DFT results

Compound & Symmetry & System & Method & Result \\
\hline
Pd₈Sn₂Bi & C2/m & +1.6% [100] uniaxial strain & DFT (r2SCAN) & atomic volume 17.1 Å3/atom \\
RbNa2Bi & Pmmn & - & DFT (r2SCAN) & Debye temperature from elastic wave velocities 133.2 K \\
SrPtTeO₆ & P312 & - & DFT (PBEsol) & lowest optical phonon frequency at Γ (imaginary shown as negative) 124.9 cm-1 \\
ZrPtSSe3 & Pm & - & MACE-MPA-0+D3(BJ) (machine-learned potential) & atomic volume 22.0 Å3/atom \\